Simulation summary

compound, space group, system, theory, remark, surface energy σ [J/m^2]
Ta2O5, Cmmm, "(010) surface, 13.1 Å film", PET-OMAD-S (machine-learned potential), -, 0.76
orthorhombic ClCsO₃(100) slab, Pmn2₁, 9.8 Å thick layer, PW91, doubtful: it includes the strain energy of another functional's geometry, 0.20